Formula, System, Method, Remark, Result
non-crystalline In–Ga–Zn oxide with [In]:[Ga]:[Zn] = 2:3:1, "In atom (bonded to 5 O at 2.06 to 2.62 Å), defect-free, quenched sample 3", r2SCAN with semicore states, "such values missed their lab check, which had only other elements; a learned potential made the glass", quadrupole coupling C_Q of ¹¹⁵In 581 MHz
non-crystalline In–Ga–Zn oxide with [In]:[Ga]:[Zn] = 5:1:3, "In atom (bonded to 6 O; 3.97 Å from the defect) at an O vacancy holding two H (charge +2; as one H on metal and a hydroxyl; the missing O was bonded to 2 In and 2 Zn; nearest metals In at 1.9 Å, Zn at 2.1 Å, Zn at 2.2 Å, In at 2.6 Å and Zn at 3.7 Å)", LAK on r2SCAN geometries, "such values missed their lab check, which had only other elements; a learned potential made the glass", quadrupole coupling C_Q of ¹¹⁵In 176 MHz
amorphous InGaZnO4 (cooled at 3 K/ps), "In atom (bonded to 4 O and 1 H; to 5 O without the defect; 2.02 Å from the defect) at an O vacancy holding two H (charge +2; as one H on metal and a hydroxyl; the missing O was bonded to 2 In and 2 Zn; nearest metals In at 2.1 Å, In at 2.1 Å, Zn at 2.2 Å, Zn at 2.5 Å and Ga at 3.4 Å)", HSE06 on r2SCAN geometries, "such values missed their lab check, which had only other elements; a learned potential made the glass", quadrupole coupling C_Q of ¹¹⁵In -280 MHz
amorphous In-Ga oxide (In:Ga = 1:5), "In atom (bonded to 5 O; 2.59 Å from the defect) at interstitial H (charge -1; as a hydroxyl; nearest metals Ga at 2.4 Å, Ga at 2.5 Å, In at 2.6 Å, Ga at 3.0 Å and Ga at 3.1 Å)", LAK on r2SCAN geometries, "such values missed their lab check, which had only other elements; a learned potential made the glass; metals trap two of the electrons, and in HSE06 such forms are almost never as stable as charge +1", quadrupole coupling C_Q of ¹¹⁵In -241 MHz
non-crystalline In-Zn oxide of metal composition In:Zn = 1:2, "In atom (bonded to 6 O; 3.47 Å from the defect) at an O vacancy (charge +2; the missing O was bonded to 3 In and 1 Zn; nearest metals In at 2.2 Å, Zn at 2.2 Å, In at 2.5 Å, In at 2.5 Å and Zn at 3.2 Å)", r²SCAN, "such values missed their lab check, which had only other elements; a learned potential made the glass; includes a lasting rearrangement of the glass", quadrupole coupling C_Q of ¹¹⁵In -146 MHz; field-gradient asymmetry η 0.37
non-crystalline In-Ga oxide of metal composition In:Ga = 2:1, "In atom (bonded to 6 O at 2.08 to 2.47 Å), defect-free, quenched sample 4", LAK on r2SCAN geometries, "such values missed their lab check, which had only other elements; a learned potential made the glass; the sign means little, as η is near 1", quadrupole coupling C_Q of ¹¹⁵In 274 MHz
non-crystalline In-Zn oxide of metal composition In:Zn = 1:3, "In atom (bonded to 5 O at 2.06 to 2.24 Å), defect-free, quenched sample 6", r2SCAN with semicore states, "such values missed their lab check, which had only other elements; a learned potential made the glass", quadrupole coupling C_Q of ¹¹⁵In -241 MHz
non-crystalline In-Zn oxide of metal composition In:Zn = 2:1, "In atom (bonded to 6 O at 2.16 to 2.33 Å), defect-free, quenched sample 3", r2SCAN with semicore states, "such values missed their lab check, which had only other elements; a learned potential made the glass; the sign means little, as η is near 1", quadrupole coupling C_Q of ¹¹⁵In 158 MHz
amorphous In-Ga-Zn oxide (In:Ga:Zn = 5:1:6), "In atom (bonded to 5 O at 2.05 to 2.39 Å), defect-free, quenched sample 6", r2SCAN with semicore states, "such values missed their lab check, which had only other elements; a learned potential made the glass", quadrupole coupling C_Q of ¹¹⁵In -141 MHz
non-crystalline In-Ga oxide of metal composition In:Ga = 1:2, "In atom (bonded to 6 O at 2.08 to 2.39 Å), defect-free, quenched sample 6", LAK on r2SCAN geometries, "such values missed their lab check, which had only other elements; a learned potential made the glass", quadrupole coupling C_Q of ¹¹⁵In 224 MHz
non-crystalline In-Ga oxide of metal composition In:Ga = 3:1, "In atom (bonded to 6 O; 3.73 Å from the defect) at an O vacancy holding two H (charge 0; as two H on metals; the missing O was bonded to 4 In; nearest metals In at 2.2 Å, In at 2.2 Å, In at 2.2 Å, In at 2.4 Å and In at 3.7 Å)", HSE06 on r2SCAN geometries, "such values missed their lab check, which had only other elements; a learned potential made the glass", quadrupole coupling C_Q of ¹¹⁵In 114 MHz
non-crystalline In–Ga–Zn oxide with [In]:[Ga]:[Zn] = 10:1:1, "In atom (bonded to 5 O; to 6 O without the defect; 2.40 Å from the defect) at an O vacancy (charge 0; the missing O was bonded to 4 In; nearest metals In at 1.5 Å, In at 1.9 Å, In at 2.4 Å, In at 2.6 Å and In at 3.7 Å)", LAK on r2SCAN geometries, "such values missed their lab check, which had only other elements; a learned potential made the glass; includes a lasting rearrangement of the glass", quadrupole coupling C_Q of ¹¹⁵In 144 MHz
non-crystalline In–Ga–Zn oxide with [In]:[Ga]:[Zn] = 3:1:1, "In atom (bonded to 5 O; 3.62 Å from the defect) at an O vacancy holding one H (charge +1; as H on metal; the missing O was bonded to 3 In; nearest metals In at 2.0 Å, In at 2.1 Å, In at 2.3 Å, Zn at 2.8 Å and Ga at 3.3 Å)", LAK on r2SCAN geometries, "such values missed their lab check, which had only other elements; a learned potential made the glass; includes a lasting rearrangement of the glass", quadrupole coupling C_Q of ¹¹⁵In -193 MHz
non-crystalline In–Ga–Zn oxide with [In]:[Ga]:[Zn] = 1:3:6, "In atom (bonded to 5 O; to 6 O without the defect; 2.45 Å from the defect) at an O vacancy holding one H (charge -1; as H on metal; the missing O was bonded to 3 In and 1 Zn; nearest metals In at 2.1 Å, Zn at 2.3 Å, In at 2.4 Å, In at 2.4 Å and In at 3.1 Å)", HSE06 on r2SCAN geometries, "such values missed their lab check, which had only other elements; a learned potential made the glass; it may ionize in a larger cell; metals trap two of the electrons, and in HSE06 such forms are almost never as stable as charge +1", quadrupole coupling C_Q of ¹¹⁵In -182 MHz
amorphous In2O3, "In atom (bonded to 6 O at 2.12 to 2.31 Å) (the higher in coupling of 2 such), defect-free, quenched sample 6", r2SCAN with semicore states, "such values missed their lab check, which had only other elements; a learned potential made the glass", quadrupole coupling C_Q of ¹¹⁵In 179 MHz
non-crystalline In–Ga–Zn oxide with [In]:[Ga]:[Zn] = 3:2:1, "In atom (with a share of the trapped electrons; neighbours O at 2.05, 2.09 and 2.23 Å; nearest metal Ga at 2.62 Å; 2.1 Å from the defect) at an O vacancy holding one H (charge -1; as H on metal; the missing O was bonded to 2 In, 1 Ga and 1 Zn; nearest metals Ga at 2.1 Å, In at 2.1 Å, Zn at 2.5 Å, In at 2.5 Å and In at 3.6 Å)", HSE06 on r2SCAN geometries, "such values missed their lab check, which had only other elements; a learned potential made the glass; metals trap two of the electrons, and in HSE06 such forms are almost never as stable as charge +1; includes a lasting rearrangement of the glass", quadrupole coupling C_Q of ¹¹⁵In -442 MHz; field-gradient asymmetry η 0.68
non-crystalline In–Ga–Zn oxide with [In]:[Ga]:[Zn] = 2:1:2, "In atom (bonded to 4 O; 3.48 Å from the defect) at interstitial H (charge -1; as H on metal; nearest metals Zn at 1.6 Å, Ga at 2.9 Å, In at 3.0 Å, Zn at 3.0 Å and In at 3.5 Å)", HSE06 on r2SCAN geometries, "such values missed their lab check, which had only other elements; a learned potential made the glass; usually not the lowest form at this charge", quadrupole coupling C_Q of ¹¹⁵In 278 MHz
non-crystalline In–Ga–Zn oxide with [In]:[Ga]:[Zn] = 1:4:1, "In atom (bonded to 6 O; 3.24 Å from the defect) at interstitial H (charge -1; as H on metal; nearest metals Ga at 1.6 Å, Ga at 1.8 Å, Zn at 2.8 Å, Ga at 3.1 Å and In at 3.2 Å)", HSE06 on r2SCAN geometries, "such values missed their lab check, which had only other elements; a learned potential made the glass; usually not the lowest form at this charge", quadrupole coupling C_Q of ¹¹⁵In 131 MHz
non-crystalline In-Zn oxide of metal composition In:Zn = 5:1, "In atom (bonded to 5 O; 3.34 Å from the defect) at an O vacancy holding two H (charge +2; as one H on metal and a hydroxyl; the missing O was bonded to 3 In; nearest metals In at 2.0 Å, In at 2.3 Å, In at 2.7 Å, Zn at 2.8 Å and In at 3.5 Å)", r²SCAN, "such values missed their lab check, which had only other elements; a learned potential made the glass", quadrupole coupling C_Q of ¹¹⁵In 211 MHz; field-gradient asymmetry η 0.76
non-crystalline In-Zn oxide of metal composition In:Zn = 1:5, "In atom (bonded to 6 O; 3.87 Å from the defect) at interstitial H (charge -1; as H on metal; nearest metals Zn at 1.6 Å, Zn at 1.8 Å, Zn at 2.2 Å, Zn at 3.3 Å and Zn at 3.3 Å)", HSE06 on r2SCAN geometries, "such values missed their lab check, which had only other elements; a learned potential made the glass; usually not the lowest form at this charge; includes a lasting rearrangement of the glass", quadrupole coupling C_Q of ¹¹⁵In 113 MHz
non-crystalline In-Ga oxide of metal composition In:Ga = 1:1, "In atom (bonded to 4 O; to 5 O without the defect; 3.68 Å from the defect) at an O vacancy (charge +2; the missing O was bonded to 1 In and 2 Ga; nearest metals In at 2.4 Å, Ga at 2.9 Å, In at 3.3 Å, Ga at 3.4 Å and Ga at 3.5 Å)", HSE06 on r2SCAN geometries, "such values missed their lab check, which had only other elements; a learned potential made the glass; includes a lasting rearrangement of the glass; the sign means little, as η is near 1", quadrupole coupling C_Q of ¹¹⁵In 275 MHz
non-crystalline In–Ga–Zn oxide with [In]:[Ga]:[Zn] = 2:1:1, "In atom (bonded to 6 O; to 5 O without the defect; 3.94 Å from the defect) at an O vacancy with one H 2.6 Å away (charge -1; as H on metal; the missing O was bonded to 1 In, 1 Ga and 2 Zn; the metals nearest to the vacant site are Ga at 1.6 Å, In at 1.7 Å, Zn at 2.2 Å, Zn at 2.3 Å and Zn at 3.6 Å)", HSE06 on r2SCAN geometries, "such values missed their lab check, which had only other elements; a learned potential made the glass; metals trap two of the electrons, and in HSE06 such forms are almost never as stable as charge +1", quadrupole coupling C_Q of ¹¹⁵In -293 MHz
amorphous In-Ga-Zn oxide (In:Ga:Zn = 4:1:1), "In atom (bonded to 6 O; 3.64 Å from the defect) at an O vacancy holding one H (charge -1; as H on metal; the missing O was bonded to 3 In and 1 Zn; nearest metals In at 1.9 Å, Zn at 2.2 Å, In at 2.3 Å, In at 2.5 Å and Ga at 3.2 Å)", HSE06 on r2SCAN geometries, "such values missed their lab check, which had only other elements; a learned potential made the glass; it may ionize in a larger cell; metals trap two of the electrons, and in HSE06 such forms are almost never as stable as charge +1", quadrupole coupling C_Q of ¹¹⁵In 307 MHz
amorphous In-Ga-Zn oxide (In:Ga:Zn = 1:1:2), "In atom (bonded to 5 O; 3.20 Å from the defect) at an O vacancy holding two H (charge 0; as two H on metals; the missing O was bonded to 1 Ga and 2 Zn; nearest metals Ga at 1.9 Å, Zn at 1.9 Å, Zn at 2.1 Å, Zn at 3.1 Å and Ga at 3.3 Å)", LAK on r2SCAN geometries, "such values missed their lab check, which had only other elements; a learned potential made the glass", quadrupole coupling C_Q of ¹¹⁵In 116 MHz